Formula & Symmetry & System & Functional & Work function [eV] \\
\hline
Y2HfP3 & I4/mmm, no. 139 & (100) surface plane, 11.6 Å thick film & r2SCAN+SOC & 3.44 \\
Hf3Si & - & thin film exposing the (111) face, ≈7-Å-thick layer & rMGGAC & 4.07 \\
TiCoGe & P6_3mc, no. 186 & (10-10) surface plane, 13.7 Å thick film & hybrid DFT (HSE06) & 4.72 \\
Ta8Sn & I4/mmm & (110) surface, 13.9 Å film & DFT (LDA) & 4.65 \\
NbAu & P4/mmm, no. 123 & (110) surface plane, 8.0 Å thick film & DFT-PBEsol & 4.43 \\
Pt8Ag & I4/mmm, no. 139 & (100) surface plane, 15.1 Å thick film & DFT (r2SCAN) & 5.54 \\
TaAu2Cu & P4mm & (110) surface, 10.1 Å film & MS-PBEl & 4.56 \\
LaPd5Al2 & I4/mmm & (100) surface, 6.2 Å film & DFT (r2SCAN) & 3.92 \\